Simulation summary

| Formula | Symmetry | Method | Remark | Result |
|---|---|---|---|---|
| Hf2Ge | I4/mcm | r2SCAN meta-GGA | metallic, and in good metals electrons carry most of the heat | Wiedemann–Franz electronic thermal conductivity at 300 K 31 W/(m K); bulk-to-shear modulus ratio 1.39; compressional wave velocity 4.73 km/s; shear wave velocity 2.87 km/s; average sound velocity 3.17 km/s; θ_Debye 353 K; minimum lattice contribution to the thermal conductivity 0.81 W/(m K) |
| VPd2Au | P4/mmm | r2SCAN meta-GGA | metallic, and in good metals electrons carry most of the heat | electronic contribution to the thermal conductivity (WF law, PBEsol, 300 K) 55 W/(m K); bulk-to-shear modulus ratio 3.07; compressional wave velocity 4.34 km/s; shear wave velocity 2.07 km/s; average sound velocity 2.33 km/s; θ_Debye 279 K; minimum lattice contribution to the thermal conductivity 0.76 W/(m K) |
| orthorhombic Mg2PdPt | Cmmm | r2SCAN meta-GGA | metallic, and in good metals electrons carry most of the heat | electronic contribution to the thermal conductivity (WF law, PBEsol, 300 K) 250 W/(m K); bulk-to-shear modulus ratio 2.19; compressional wave velocity 4.57 km/s; shear wave velocity 2.43 km/s; average sound velocity 2.72 km/s; θ_Debye 324 K; minimum lattice contribution to the thermal conductivity 0.84 W/(m K) |
| tetragonal CaZnGa3 | I-4m2 | r2SCAN meta-GGA | metallic, and in good metals electrons carry most of the heat | Wiedemann–Franz electronic thermal conductivity at 300 K 55 W/(m K); bulk-to-shear modulus ratio 1.45; compressional wave velocity 4.78 km/s; shear wave velocity 2.87 km/s; average sound velocity 3.17 km/s; θ_Debye 354 K; minimum lattice contribution to the thermal conductivity 0.82 W/(m K) |